## Al₂SnSe (I4̄2d)
r²SCAN results
remark: doubtful
electron effective mass m*: 0.11 m0

## BaAg₂SiSe₂Te₂ (C2)
HSE06 results
electron effective mass m*: 0.42 m0

## BaSrW₂O₈ (I4̄m2)
vdW-DF3-opt1 results
electron effective mass m*: 1.01 m0

## BaMgLaBiO₅ (Imm2)
PBEsol results
electron effective mass m*: 1.06 m0